Calculated properties

crystal	case	theory	remark	Et − EV (+1/0, m-HfO2) [eV]
hydrogen interstitial near the interface between monoclinic HfO2(001) and amorphous SiO2	within amorphous SiO2, 3.4 Å off interface 2, attached to 1 O in charge state q = +1, to 1 Si in charge state q = -1	HISS	one site in one model; a metastable level in HSE06; its depth differs with its charge; the same calculation in HSE06 missed its lab check	6.16